Compound & System & Theory & Remark & Result \\
\hline
amorphous oxide with a metal composition of In:Ga:Zn = 3:2:1 & Zn atom (bonded to 4 O; 3.28 Å from the defect) at interstitial H (charge -1; as H on metal; nearest metals Zn at 1.8 Å, In at 1.8 Å, In at 2.7 Å, Zn at 3.3 Å and Zn at 3.3 Å) & r2SCAN & such values missed their lab check; a learned potential made the glass; usually not the lowest form at this charge & ⁶⁷Zn NQCC (C_Q) -9.5 MHz; η_Q 0.82 \\
In-Zn-O in the amorphous phase (In:Zn at. ratio 1:2) & Zn atom (bonded to 4 O; 3.44 Å from the defect) at an O vacancy (charge +2; the missing O was bonded to 2 In and 1 Zn; nearest metals In at 2.1 Å, Zn at 2.2 Å, In at 2.3 Å, Zn at 2.6 Å and Zn at 3.2 Å) & HSE06 on r²SCAN geometries & such values missed their lab check; a learned potential made the glass & ⁶⁷Zn NQCC (C_Q) 23.8 MHz \\
amorphous In-Ga-Zn oxide (In:Ga:Zn = 5:1:3) & Zn atom (bonded to 5 O; to 4 O without the defect; 3.44 Å from the defect) at interstitial H (charge -1; as H on metal; nearest metals Zn at 1.7 Å, In at 1.9 Å, Zn at 2.6 Å, In at 3.2 Å and In at 3.3 Å) & LAK on r²SCAN geometries & such values missed their lab check; a learned potential made the glass; usually not the lowest form at this charge; includes a lasting rearrangement of the glass & ⁶⁷Zn NQCC (C_Q) -18.7 MHz \\
amorphous oxide with a metal composition of In:Ga:Zn = 5:1:6 & Zn atom (bonded to 4 O; 3.78 Å from the defect) at an O vacancy (charge +2; the missing O was bonded to 2 In and 1 Ga; nearest metals Ga at 1.8 Å, In at 2.4 Å, In at 2.6 Å, Zn at 3.2 Å and In at 3.5 Å) & HSE06 on r²SCAN geometries & such values missed their lab check; a learned potential made the glass & ⁶⁷Zn NQCC (C_Q) -19.8 MHz \\
amorphous Ga-Zn oxide (Ga:Zn = 1:2) & Zn atom (bonded to 4 O; 3.85 Å from the defect) at an O vacancy (charge +2; the missing O was bonded to 1 Ga and 2 Zn; nearest metals Zn at 2.1 Å, Zn at 2.1 Å, Ga at 2.5 Å, Zn at 2.9 Å and Zn at 3.3 Å) & LAK on r²SCAN geometries & such values missed their lab check; a learned potential made the glass; includes a lasting rearrangement of the glass & ⁶⁷Zn NQCC (C_Q) 26.3 MHz \\
amorphous Ga-Zn oxide (Ga:Zn = 1:5) & Zn atom (with a share of the trapped electrons; neighbours O at 1.97, 2.02 and 2.02 Å; nearest metal Zn at 2.32 Å; 2.17 Å from the defect) at an O vacancy holding one H (charge -1; as H on metal; the missing O was bonded to 5 Zn; nearest metals Zn at 2.0 Å, Zn at 2.0 Å, Zn at 2.2 Å, Zn at 2.4 Å and Zn at 2.5 Å) & r2SCAN & such values missed their lab check; a learned potential made the glass; it may ionize in a larger cell; metals trap two of the electrons, and in HSE06 such forms are almost never as stable as charge +1 & ⁶⁷Zn NQCC (C_Q) -10.7 MHz; η_Q 0.75 \\
amorphous oxide with a metal composition of In:Ga:Zn = 1:1:4 & Zn atom (bonded to 4 O; 3.64 Å from the defect) at an O vacancy with one H 3.4 Å away (charge -1; as H on metal; the missing O was bonded to 1 Ga and 2 Zn; the metals nearest to the vacant site are Zn at 1.6 Å, Zn at 1.7 Å, Zn at 2.1 Å, Zn at 2.2 Å and Zn at 3.3 Å) & r2SCAN & such values missed their lab check; a learned potential made the glass; it may ionize in a larger cell; metals trap two of the electrons, and in HSE06 such forms are almost never as stable as charge +1; includes a lasting rearrangement of the glass & ⁶⁷Zn NQCC (C_Q) 19.8 MHz; η_Q 0.33 \\
amorphous In-Zn oxide (In:Zn = 1:3) & Zn atom (bonded to 4 O; 2.37 Å from the defect) (the lower in coupling of 2 such) at interstitial H (charge -1; as H on metal; nearest metals Zn at 1.6 Å, Zn at 2.4 Å, Zn at 2.4 Å, Zn at 2.7 Å and Zn at 3.2 Å) & r2SCAN & such values missed their lab check; a learned potential made the glass; usually not the lowest form at this charge; includes a lasting rearrangement of the glass & ⁶⁷Zn NQCC (C_Q) -18.4 MHz; η_Q 0.53 \\
amorphous InGaZnO4 cooled from the melt at 3 K/ps & Zn atom (bonded to 4 O; 3.83 Å from the defect) at an O vacancy (charge +2; the missing O was bonded to 3 Ga; nearest metals Ga at 1.6 Å, Ga at 2.1 Å, Ga at 2.7 Å, Ga at 2.7 Å and In at 3.2 Å) & LAK on r²SCAN geometries & such values missed their lab check; a learned potential made the glass; includes a lasting rearrangement of the glass & ⁶⁷Zn NQCC (C_Q) 15.5 MHz \\
Ga-Zn-O in the amorphous phase (Ga:Zn at. ratio 1:1) & Zn atom (bonded to 4 O; 2.69 Å from the defect) at interstitial H (charge +1; as a hydroxyl; nearest metals Ga at 2.4 Å, Zn at 2.7 Å, Ga at 2.8 Å, Zn at 2.8 Å and Ga at 3.4 Å) & HSE06 on r²SCAN geometries & such values missed their lab check; a learned potential made the glass; the sign means little, as η is near 1 & ⁶⁷Zn NQCC (C_Q) -26.8 MHz \\
In-Zn-O in the amorphous phase (In:Zn at. ratio 1:1) & Zn atom (bonded to 4 O at 1.98 to 2.03 Å), pristine structure from quench run 5 & LAK on r²SCAN geometries & such values missed their lab check; a learned potential made the glass & ⁶⁷Zn NQCC (C_Q) 19.4 MHz \\
In-Zn-O in the amorphous phase (In:Zn at. ratio 1:5) & Zn atom (bonded to 4 O; 3.72 Å from the defect) at interstitial H (charge -1; as a hydroxyl; nearest metals Zn at 2.3 Å, Zn at 2.3 Å, Zn at 2.5 Å, Zn at 2.5 Å and In at 2.6 Å) & HSE06 on r²SCAN geometries & such values missed their lab check; a learned potential made the glass; it may ionize in a larger cell; metals trap two of the electrons, and in HSE06 such forms are almost never as stable as charge +1 & ⁶⁷Zn NQCC (C_Q) 22.5 MHz \\
amorphous oxide with a metal composition of In:Ga:Zn = 2:1:1 & Zn atom (bonded to 3 O; to 4 O without the defect; 1.57 Å from the defect) at an O vacancy with one H 3.1 Å away (charge -1; as H on metal; the missing O was bonded to 1 Ga and 2 Zn; the metals nearest to the vacant site are Zn at 1.6 Å, Ga at 1.6 Å, Zn at 2.2 Å, Zn at 2.6 Å and In at 3.3 Å) & r2SCAN & such values missed their lab check; a learned potential made the glass; the structure isn't a minimum in HSE06; it may ionize in a larger cell; metals trap two of the electrons, and in HSE06 such forms are almost never as stable as charge +1 & ⁶⁷Zn NQCC (C_Q) 29.3 MHz; η_Q 0.67 \\
In-Zn-O in the amorphous phase (In:Zn at. ratio 2:1) & Zn atom (bonded to 4 O at 1.93 to 2.01 Å), pristine structure from quench run 5 & LAK on r²SCAN geometries & such values missed their lab check; a learned potential made the glass; the sign means little, as η is near 1 & ⁶⁷Zn NQCC (C_Q) -14.0 MHz \\
Ga-Zn-O in the amorphous phase (Ga:Zn at. ratio 2:1) & Zn atom (bonded to 5 O at 2.03 to 2.17 Å), pristine structure from quench run 3 & LAK on r²SCAN geometries & such values missed their lab check; a learned potential made the glass & ⁶⁷Zn NQCC (C_Q) 18.8 MHz \\
amorphous oxide with a metal composition of In:Ga:Zn = 4:1:1 & Zn atom (bonded to 4 O; 2.87 Å from the defect) at an O vacancy (charge +2; the missing O was bonded to 2 In and 1 Zn; nearest metals In at 2.3 Å, Zn at 2.4 Å, In at 2.6 Å, Zn at 2.9 Å and In at 3.1 Å) & HSE06 on r²SCAN geometries & such values missed their lab check; a learned potential made the glass & ⁶⁷Zn NQCC (C_Q) 10.9 MHz \\